Simulation summary

hybrid DFT (HSE06) predicts that Pt substituting for Cd in Cd2SnO4 [Pbam] (1 in 8) has a computed largest gap near EF of 1.520 eV and a computed highest occupied to lowest unoccupied eigenvalue gap of 1.520 eV.
hybrid DFT (HSE06) gives Pd2CuSn [No. 123] a density of states within about 0.4 eV of the Fermi energy of 0.394 states/eV per atom.
DFT-PBEsol gives Pt4Cu3Al3 [No. 156] a density of states within about 0.2 eV of the Fermi energy of 0.382 states/eV per atom.
HISS predicts that the SnGe3(1 0 0) surface [No. 5] (16.7 Å film with H-terminated surfaces) (remark: doubtful: this k-mesh is coarse for a metal) has a VBM depth below vacuum of 4.77 eV.
hybrid DFT (HSE06) gives a neutral indium vacancy defect (site 1 of 2) in In2Ga2Al3P7 [No. 160] (simulation box of 42 atoms) (remark: doubtful: the run may have ended in a false, metastable or unconverged electronic or spin state) a computed largest gap near EF of 0.485 eV, a computed highest occupied to lowest unoccupied eigenvalue gap of 0.000 eV, a total spin magnetic moment of the cell of 0.500 μB and a largest atomic spin magnetic moment of 0.474 μB.
hybrid DFT (HSE06) gives an arsenic-for-sulfur substitution (site 2 of 6) in AgP2BiS6 [No. 2] (1 of 24 replaced) a computed highest occupied to lowest unoccupied eigenvalue gap of 1.248 eV, a total spin magnetic moment of the cell of 1 μB and a largest atomic spin magnetic moment of 0.330 μB.
GFN1-xTB (tight binding) gives Sn3Ge3Si4 [No. 44] a ΔE_mix vs. Imm2 Ge3Si2 and Imm2 Sn3Si2 of -133.3 meV/atom.
DFT-PBEsol gives infinite-layer LaNiO2 a density of states within about 0.4 eV of the Fermi energy of 0.322 states/eV per atom, a DOS spin polarization near EF of -5.48 % and a largest atomic spin magnetic moment of 0.108 μB.